First-principles data

NH3(ads) → NH2(ads) + H(ads) on Mo(110) at a F precoverage of 10.7 nm⁻² (A = 1.12 nm²) was studied in harmonic transition-state theory on RPBE//rev-vdW-DF2 (remark: the layer has a lower arrangement that the search missed; the barrier may be too high, as the path starts above the reactants' lowest state), where its log10(k_f/s⁻¹) at 200 °C equals 4.1, its log10(k_f/s⁻¹) at 300 °C equals 5.6, its log10(k_f/s⁻¹) at 400 °C equals 6.6 and its log10 of the backward rate constant in site⁻¹ s⁻¹ at 300 °C and unit coverages equals 2.2. An O atom (bonded to 3 In; 3.67 Å from the defect) at interstitial H (charge +1; as a hydroxyl; nearest metals Zn at 2.2 Å, In at 2.6 Å, In at 2.7 Å, In at 2.8 Å and In at 2.9 Å) in amorphous In-Ga-Zn oxide (In:Ga:Zn = 10:1:1) was studied in r²SCAN (remark: not checked against measurements; a learned potential made the glass; without the cell's charged background, about 0.2 eV higher per unit of positive charge; with the core hole its sign may differ), where its ΔE_B(O 1s, initial state) with respect to the pristine-film O average equals -0.10 eV and its initial-state chemical shift of the O 1s XPS binding energy from the same atom's defect-free value equals -0.02 eV. HfCl4 adsorbed on a full inhibitor layer of butylphosphonic acid (bound by BuPO3H2 + OH* → PC4H10O3* + H2O; 3.3 per nm²), less one molecule per cell, on a-HfO2 (6.7 OH/nm²) (1.19 nm² supercell, gas pressure 10 Pa) was studied in transition-state theory on ωB97M-V//r2SCAN+rVV10 (remark: not checked against measurements; one patch of a glass that a learned potential made; with estimated vibrations), where its log10 of the equilibrium fractional coverage of the molecular (non-dissociated) precursor state at 250 °C, ignoring its reactions equals 0.0. Within harmonic transition-state theory on r2SCAN+rVV10//rev-vdW-DF2, CHCHC* dissociation to CCHC* and H* on C54-phase TiSi2(131) with mixed Si/Ti termination (indexed with a < b < c) (remark: the same calculation in rev-vdW-DF2 missed its lab check on barriers) is found to have a log10(k_f/s⁻¹) at 200 °C of 3.4, a log10(k_f/s⁻¹) at 300 °C of 5.1, a log10(k_f/s⁻¹) at 400 °C of 6.3 and a log10 of the backward rate constant in site⁻¹ s⁻¹ at 300 °C and unit coverages of 7.2. Within G0W0@r2SCAN + r2SCAN relaxation energies, the C(O) defect in O2Zr (space group Pca2_1, no. 29) (at the 4a Wyckoff position with 3 Zr + 1 O neighbours, average distance 2.23 Å) (remark: a charge may not be stable; the host's gap may be too narrow; not converged with the cell's size; not checked against measurements) is found to have a (2+/3+) defect level above the top of the valence band of 2.76 eV and a (+/2+) defect level above the top of the valence band of 3.17 eV. Within CCSD(T) with measured sublimation enthalpies and rev-vdW-DF2's formation energy of the solid, the reaction RhH(PF3)4(g) + Al(C2H5)3(g) → RhAl(s) + 4 PF3(g) + 3 C2H4(g) + 2 H2(g) is found to have a reaction enthalpy ΔH at T = 298 K of 2.04 eV. Within ωB97X-D3(BJ), gaseous BiPh⁻ (doublet, anion of: phenylbismuth) is found to have a Hirshfeld charge of the bismuth atom of -0.54 e, a Hirshfeld charge on the phenyl ligand of -0.46 e, a Hirshfeld ρ_s(Bi) of 0.90 and a Hirshfeld spin population on the phenyl ligand of 0.10. Within transition-state theory on rev-vdW-DF2//r2SCAN+rVV10, the reaction CoCp(CO)2 → Co(C5H5)(CO)* + CO* (CoCp(CO)2 = dicarbonyl(cyclopentadienyl)cobalt) on pristine W(110) (1.13 nm² supercell, gas pressure 10 Pa) (remark: this method missed its lab check on sticking probabilities; an upper limit; no saddle was found) is found to have a log10 of the reaction probability at 250 °C of 0.0. Within HISS, interstitial Cl in amorphous InGaZnO4 of low density (5.53 g/cm³) (at a site where it rests at charge -1 as a chloride ion, with Cl bonded to Zn at 2.32 Å, Fermi level at the conduction band minimum, against ½Cl2) (remark: a learned potential made the glass; not checked against measurements; one site in one model) is found to have a charged-state formation energy (q = -1) of -1.59 eV. Within ωB97M-V//PBE0-D3(BJ), the gas-phase reaction SbI3 + NH3 → SbI2(NH2) + HI (remark: not checked against measurements) is found to have a ΔH(298 K) of reaction of 84.9 kJ/mol, a ΔG (298 K, 1 bar) of 80 kJ/mol, a ΔG (500 K, 1 bar) of 74 kJ/mol and a ΔG (700 K, 1 bar) of 68 kJ/mol. gaseous Hf(NMe2)(OH)⁻ (doublet, anion of: (dimethylamido)(hydroxo)hafnium) was studied in ωB97X-D3(BJ), where its distance between the hafnium and nitrogen atoms equals 2.076 Å, its distance between the hafnium and oxygen atoms equals 1.988 Å and its θ_N-Hf-O equals 127 °. Within ωB97M-V//r2SCAN+rVV10, the reaction Ga* + 3 F* + 3 HBr(g) → Ga vacancy + GaBr3(g) + 3 HF(g) at a top Ga atom (originally bonded to 3 F and 2 O) on fluorinated β-Ga2O3(010) with 11.6 F/nm² (cell area 1.37 nm²) (remark: r2SCAN+rVV10 missed its lab check on which materials etch; the surface is metastable, as it has a lower form) is found to have an overall reaction energy per removed atom of 3.32 eV.